First-principles data

2H-PbI2, (0001) in-plane biaxial strain of -1.2%
functional: MS2
electron effective mass: 0.34 m_e

YSc4GaN6 [Cm]
functional: rSCAN
electron effective mass: 0.28 m_e

ordered Hf0.75Zr0.25O2 [No. 111]
functional: GGA-PBE
electron effective mass: 0.90 m_e

InAl3P4 [Pm], at 0.5 GPa
functional: GGA-PBEsol
remark: doubtful
electron effective mass: 0.31 m_e

SrZnHf2O6 [P4/mmm]
functional: DFT-LDA
electron effective mass: 0.28 m_e

Ge2ZrSnO6 [Fm-3m]
functional: GGA-PBE
electron effective mass: 0.31 m_e

Al1 B4 N5 [No. 160], +2% biaxial strain in (10-10), no Poisson relaxation
functional: GGA-PBEsol
remark: doubtful
electron effective mass: 0.51 m_e

Mn1 Sb2 Se2 Te2, sheet
functional: DFT-LDA
remark: doubtful: the gap is so narrow that the bands may be inverted
electron effective mass: 0.81 m_e

ordered Mg0.2Zn0.8O [No. 119]
functional: SCAN
electron effective mass: 0.23 m_e

Bi2 O6 Pb1 Ti1 [No. 146], +2% biaxial strain in (0001), no Poisson relaxation
functional: LDA+U
remark: doubtful
electron effective mass: 0.80 m_e

Bi2 Fe1 O6 Sc1 [No. 146], +2% biaxial strain in (0001), no Poisson relaxation
functional: GGA-PBE
remark: doubtful
electron effective mass: 3.58 m_e

Cd5 Pb3 Te8 [No. 8], lattice fixed to that of Cd5Hg3Te8
functional: PBE+D3(BJ)
electron effective mass: 0.34 m_e

C3 O8 Sn1 [No. 12]
functional: DFT-LDA
remark: doubtful
electron effective mass: 0.42 m_e

Cu2 Ga1 In1 O4 [No. 164]
functional: GGA-PBEsol
electron effective mass: 0.46 m_e

MgZnSn2O6 [R3]
functional: TASK
electron effective mass: 0.32 m_e

brookite TiO2, (001) in-plane biaxial strain of +1%
functional: GGA-PBE
electron effective mass: 1.64 m_e
measured: unstrained TiO2 (anatase, I41/amd): electron mass 1 m_e (smallest effective mass, slightly oxygen-deficient)

O5 Ta2 [No. 8]
functional: r²SCAN
electron effective mass: 2.31 m_e

Hf2 K1 O6 Y1 [No. 38], lattice fixed to that of KLaHf2O6
functional: r²SCAN
remark: doubtful
electron effective mass: 0.97 m_e

Ge1 O6 Sn1 Zn2 [No. 146]
functional: r²SCAN
electron effective mass: 0.24 m_e

GeSi3O8 [C2], +1.6% uniaxial strain along [010], other dimensions held
functional: GGA-PBEsol
electron effective mass: 0.61 m_e

As1 B2 Sb1 [No. 115]
functional: GGA-PBEsol
remark: doubtful
electron effective mass: 0.30 m_e

Ca1 F4 Mg1 [No. 36], P = 16 GPa
functional: GGA-PBE
electron effective mass: 0.66 m_e

Mg3 Pb3 S8 Zn2 [No. 12]
functional: GGA-PBE
remark: doubtful
electron effective mass: 0.32 m_e

1T-HfS2 [P-3m1], +1.5% biaxial strain in the (0001) plane
functional: DFT-LDA
electron effective mass: 0.59 m_e

Cu2 O2 Pb1 [No. 15], under +4.5% shear between [100] and [010]
functional: GGA-PBE
electron effective mass: 0.44 m_e

BN [Fmm2], +1.2% uniaxial strain along [100]
functional: rVV10
electron effective mass: 0.48 m_e

Zn4HfGeSi2N8 [P1]
functional: PW91
electron effective mass: 0.30 m_e

In1 O6 Sc3 [No. 8], +3.6% biaxial strain in (010), no Poisson relaxation
functional: GGA-PBEsol
electron effective mass: 0.55 m_e

Cl6 Li2 Re1 [No. 148]
functional: rVV10
remark: not the ground state; doubtful
electron effective mass: 2.25 m_e

Ga4 S1 Se2 Te1 [No. 156]
functional: DFT-LDA
electron effective mass: 0.10 m_e

Ag2 Cd1 Se4 Si1 [No. 82]
functional: GGA-PBEsol
electron effective mass: 0.08 m_e

GaS [P63mc], +1.12% shear strain between [1-100] and [11-20]
functional: PBE+D3(BJ)
remark: doubtful
electron effective mass: 0.47 m_e